Simulation summary

bcc vanadium, substitutional Ti (Ti_V), Ti doping level: 6.25% by DFT-r2SCAN -> density of states within about 0.4 eV of the Fermi level 1.621 states/eV per atom
LaRh6Sn4 in P-6m2, no. 187, Ir-on-Rh substitution (Ir_Rh) (12-fold site), 1/18 substitution by DFT-r2SCAN -> density of states within about 0.4 eV of the Fermi level 0.459 states/eV per atom
güggenite (MgCu2O3), C-on-O substitution (C_O) (5-fold site), C doping level: 8.33% by optPBE-vdW -> density of states within about 0.4 eV of the Fermi level 0.308 states/eV per atom
Ba3Ru2ZnO9 in P-3m1, no. 164 by r2SCAN-L (remark: doubtful: the average over energy may be far from the value at the Fermi level itself, and can even change the other way) -> density of states within about 0.4 eV of the Fermi level 0.643 states/eV per atom
HfZrTi3N5 in R3m by MS-PBEl -> density of states within about 0.4 eV of the Fermi level 0.373 states/eV per atom
ordered MgHf0.5Zr0.5Rh2 in P4/mmm, no. 123 by HSEsol -> density of states within about 0.4 eV of the Fermi level 0.193 states/eV per atom
ScTi3Co8 in R3m, no. 160 by DFT-HSE06 (remark: doubtful: a missing or small moment may come from starting with too little spin, or none) -> density of states within about 0.4 eV of the Fermi level 0.827 states/eV per atom
La5Pb3S in P63/mcm, no. 193 by HSEsol -> density of states within about 0.4 eV of the Fermi level 0.497 states/eV per atom
Y2Pt3PdGa4 in C222, no. 21, Ge-on-Ga substitution (Ge_Ga) (site 2 of 3), 1/12 substitution by DFT-HSE06 -> density of states within about 0.4 eV of the Fermi level 0.390 states/eV per atom
Ru5Rh7 in P2/m, no. 10, Ni-on-Rh substitution (Ni_Rh) (next to 5 Rh and 7 Ru), 1/14 substitution by DFT-r2SCAN -> density of states within about 0.4 eV of the Fermi level 1.043 states/eV per atom
Li2Tl in Cmcm, no. 63, In-on-Tl substitution (In_Tl), 1/12 substitution by SOGGA -> density of states within about 0.4 eV of the Fermi level 0.284 states/eV per atom
Ta4InC2As in P-6m2, Si substituting for As, 1 in 4 by DFT-HSE06 -> density of states within about 0.4 eV of the Fermi level 0.323 states/eV per atom
Ti2Ni in Fd-3m, no. 227, In-on-Ti substitution (In_Ti) (6-fold site), 1/16 substitution by DFT-r2SCAN -> density of states within about 0.4 eV of the Fermi level 1.156 states/eV per atom
Zr2TiN2 in C2/m, no. 12 by DFT (LDA) -> density of states within about 0.4 eV of the Fermi level 0.464 states/eV per atom
AuCuIn4 in P4/mmm, no. 123 by optB86b-vdW -> density of states within about 0.4 eV of the Fermi level 0.356 states/eV per atom
ordered Sc1.5In0.5HfN3 in Pm, no. 6, neutral B in an interstitial position (B_i), simulation box of 24 atoms by HISS -> density of states within about 0.4 eV of the Fermi level 0.122 states/eV per atom
CuFeSb in R-3m, no. 166, Mo-on-Fe substitution (Mo_Fe), 1/8 substitution by DFT-HSE06 -> density of states within about 0.4 eV of the Fermi level 0.321 states/eV per atom, spin polarisation near the Fermi level -16.07 %, net spin moment of the cell 17.97 μB, largest spin moment on one atom 2.878 μB
Ti2MoC3 in Pnma, no. 62 by DFT (LDA) -> density of states within about 0.4 eV of the Fermi level 0.346 states/eV per atom
ordered Sn0.5Ge0.25Si0.25 in P63mc, no. 186, Bi-on-Sn substitution (Bi_Sn) (next to 1 Ge and 3 Sn), 1/16 substitution by v2-sregTM -> density of states within about 0.4 eV of the Fermi level 0.262 states/eV per atom
TiNb2WC2 in Pm, no. 6, neutral W vacancy (V_W) (site 2 of 2), simulation box of 24 atoms by BEEF-vdW -> density of states within about 0.4 eV of the Fermi level 0.642 states/eV per atom
K3ScTa2O9 in P-3m1, no. 164, W-on-Ta substitution (W_Ta), W doping level: 25% by mBEEF -> density of states within about 0.4 eV of the Fermi level 0.493 states/eV per atom
HfTa2Si2 in P4/mbm by DFT-PBEsol -> density of states within about 0.4 eV of the Fermi level 0.294 states/eV per atom
La2Ru5Si4 in Fmmm, no. 69, Au-on-Ru substitution (Au_Ru) (site 2 of 3), Au doping level: 5% by OFR2 -> density of states within about 0.4 eV of the Fermi level 0.378 states/eV per atom
Rh5Si3 in Pbam, no. 55 by DFT-PBEsol -> density of states within about 0.4 eV of the Fermi level 0.477 states/eV per atom
FeInGaO4 in Imma, no. 74, neutral Ga vacancy (V_Ga), simulation box of 28 atoms by TM -> density of states within about 0.4 eV of the Fermi level 0.226 states/eV per atom, spin polarisation near the Fermi level -80.26 %, net spin moment of the cell 19 μB, largest spin moment on one atom 3.978 μB
AuSb(0 1 0) surface in Pnma, no. 62, 7.6 Å thick by MS-PBEl -> density of states within about 0.4 eV of the Fermi level 0.417 states/eV per atom
TiPd2Au4 in C2/m, no. 12, W-on-Ti substitution (W_Ti), 1/4 substitution by DFT-PBEsol -> density of states within about 0.4 eV of the Fermi level 0.459 states/eV per atom
Mo2Ir3Rh3 in P-6m2, no. 187, neutral N in an interstitial position (N_i), simulation box of 24 atoms by DFT-HSE06 -> density of states within about 0.4 eV of the Fermi level 0.559 states/eV per atom
Au4In3Sb3 in P3m1, no. 156 by r2SCAN-L -> density of states within about 0.4 eV of the Fermi level 0.365 states/eV per atom
CaPt4Ag in F-43m, no. 216, In-on-Ag substitution (In_Ag), 1/8 substitution by mBEEF (remark: doubtful) -> density of states within about 0.4 eV of the Fermi level 0.491 states/eV per atom
L10 VIr, Zn-on-Ir substitution (Zn_Ir), 1/16 substitution by DFT-r2SCAN -> density of states within about 0.4 eV of the Fermi level 0.900 states/eV per atom
ZnInGeAs3 in Cm, no. 8, Cu-on-Zn substitution (Cu_Zn), 1/6 substitution by DFT-PBEsol -> density of states within about 0.4 eV of the Fermi level 0.153 states/eV per atom